{"compound": "CBrF3", "space_group": "P21/c", "method": "DD-RSH-CAM with spin-orbit coupling", "calculated lowest direct band-to-band transition energy minus band gap in DD-RSH-CAM [eV]": 0.02}
{"compound": "Mg2Sn2AsP3", "space_group": "C2", "method": "DD-RSH-CAM with spin-orbit coupling", "calculated lowest direct band-to-band transition energy minus band gap in DD-RSH-CAM [eV]": 0.00}
{"compound": "K2Ag2SnSe4", "space_group": "P2/c", "method": "DD-RSH-CAM with spin-orbit coupling", "calculated lowest direct band-to-band transition energy minus band gap in DD-RSH-CAM [eV]": 0.00}
{"compound": "Mg2CdO3", "space_group": "P-3m1", "method": "DD-RSH-CAM with spin-orbit coupling", "calculated lowest direct band-to-band transition energy minus band gap in DD-RSH-CAM [eV]": 0.19}
{"compound": "ZnBeSi2N4", "space_group": "Pc", "method": "DD-RSH-CAM with spin-orbit coupling", "calculated lowest direct band-to-band transition energy minus band gap in DD-RSH-CAM [eV]": 0.13}
{"compound": "La2CuS4", "space_group": "P21/c", "method": "DD-RSH-CAM with spin-orbit coupling", "calculated lowest direct band-to-band transition energy minus band gap in DD-RSH-CAM [eV]": 0.00}
{"compound": "HgGa4As4S", "space_group": "R3m", "method": "DD-RSH-CAM with spin-orbit coupling", "calculated lowest direct band-to-band transition energy minus band gap in DD-RSH-CAM [eV]": 0.00}
{"compound": "Ca2Ge7O16", "space_group": "P-4b2", "method": "DD-RSH-CAM with spin-orbit coupling", "calculated lowest direct band-to-band transition energy minus band gap in DD-RSH-CAM [eV]": 0.00}
{"compound": "Ag(C5H5N)(SCN)", "space_group": "P2_12_12_1", "method": "DD-RSH-CAM with spin-orbit coupling", "calculated lowest direct band-to-band transition energy minus band gap in DD-RSH-CAM [eV]": 0.24}
{"compound": "Dion–Jacobson perovskite RbSr2Nb3O10", "method": "DD-RSH-CAM with spin-orbit coupling", "calculated lowest direct band-to-band transition energy minus band gap in DD-RSH-CAM [eV]": 0.46}
{"compound": "Tl6MgCl8", "space_group": "Fm-3m", "method": "DD-RSH-CAM with spin-orbit coupling", "calculated lowest direct band-to-band transition energy minus band gap in DD-RSH-CAM [eV]": 0.00}
{"compound": "Na4OBr2", "space_group": "I4/mmm", "method": "DD-RSH-CAM with spin-orbit coupling", "calculated lowest direct band-to-band transition energy minus band gap in DD-RSH-CAM [eV]": 0.00}
{"compound": "InF3", "space_group": "C2/m", "method": "DD-RSH-CAM with spin-orbit coupling", "calculated lowest direct band-to-band transition energy minus band gap in DD-RSH-CAM [eV]": 0.16}
{"compound": "Na3Sr2TaO6", "space_group": "Fddd", "method": "DD-RSH-CAM with spin-orbit coupling", "calculated lowest direct band-to-band transition energy minus band gap in DD-RSH-CAM [eV]": 0.06}
{"compound": "Mg4CdS5", "space_group": "P3m1", "method": "DD-RSH-CAM with spin-orbit coupling", "calculated lowest direct band-to-band transition energy minus band gap in DD-RSH-CAM [eV]": 0.00}
{"compound": "chalcopyrite LiGaSe2", "method": "DD-RSH-CAM with spin-orbit coupling", "calculated lowest direct band-to-band transition energy minus band gap in DD-RSH-CAM [eV]": 0.00}
{"compound": "CdZnGe2P4", "space_group": "I-4", "method": "DD-RSH-CAM with spin-orbit coupling", "calculated lowest direct band-to-band transition energy minus band gap in DD-RSH-CAM [eV]": 0.05}
{"compound": "Mg3WO6", "space_group": "P2_1/c", "method": "DD-RSH-CAM with spin-orbit coupling", "calculated lowest direct band-to-band transition energy minus band gap in DD-RSH-CAM [eV]": 0.00}
{"compound": "CClF3", "space_group": "Cmc21", "method": "DD-RSH-CAM", "calculated lowest direct band-to-band transition energy minus band gap in DD-RSH-CAM [eV]": 0.00}
{"compound": "Hf3SiO8", "space_group": "P-43m", "method": "DD-RSH-CAM with spin-orbit coupling", "calculated lowest direct band-to-band transition energy minus band gap in DD-RSH-CAM [eV]": 0.03}
{"compound": "Mg7Si8O22(O2)", "space_group": "C2/m", "method": "DD-RSH-CAM", "calculated lowest direct band-to-band transition energy minus band gap in DD-RSH-CAM [eV]": 0.00}
{"compound": "LiSr4B3N6", "space_group": "Im-3m", "method": "DD-RSH-CAM with spin-orbit coupling", "calculated lowest direct band-to-band transition energy minus band gap in DD-RSH-CAM [eV]": 1.01}
{"compound": "zinc-blende BeS", "space_group": "F-43m", "method": "DD-RSH-CAM", "calculated lowest direct band-to-band transition energy minus band gap in DD-RSH-CAM [eV]": 2.77}
{"compound": "Bi3InSi6O18", "space_group": "P3", "method": "DD-RSH-CAM with spin-orbit coupling", "calculated lowest direct band-to-band transition energy minus band gap in DD-RSH-CAM [eV]": 0.02}
{"compound": "Zn2SnO4", "space_group": "P4_122", "method": "DD-RSH-CAM with spin-orbit coupling", "calculated lowest direct band-to-band transition energy minus band gap in DD-RSH-CAM [eV]": 0.02}
{"compound": "ScInS3", "space_group": "I4_1/amd", "method": "DD-RSH-CAM with spin-orbit coupling", "calculated lowest direct band-to-band transition energy minus band gap in DD-RSH-CAM [eV]": 0.00}
{"compound": "Ag2InAlSe4", "space_group": "I-4", "method": "DD-RSH-CAM with spin-orbit coupling", "calculated lowest direct band-to-band transition energy minus band gap in DD-RSH-CAM [eV]": 0.00}
{"compound": "Sr2SiS4", "space_group": "P2_1/m", "method": "DD-RSH-CAM with spin-orbit coupling", "calculated lowest direct band-to-band transition energy minus band gap in DD-RSH-CAM [eV]": 0.18}
{"compound": "BaAu2O4", "space_group": "I4_1/a", "method": "DD-RSH-CAM with spin-orbit coupling", "calculated lowest direct band-to-band transition energy minus band gap in DD-RSH-CAM [eV]": 0.00}
{"compound": "Zn5TeSe4", "space_group": "I-4m2", "method": "DD-RSH-CAM with spin-orbit coupling", "calculated lowest direct band-to-band transition energy minus band gap in DD-RSH-CAM [eV]": 0.00}
{"compound": "RbCu3S2", "space_group": "C2/m", "method": "DD-RSH-CAM with spin-orbit coupling", "calculated lowest direct band-to-band transition energy minus band gap in DD-RSH-CAM [eV]": 0.06}
{"compound": "Na2BeB2O5", "space_group": "C2/c", "method": "DD-RSH-CAM", "calculated lowest direct band-to-band transition energy minus band gap in DD-RSH-CAM [eV]": 0.05}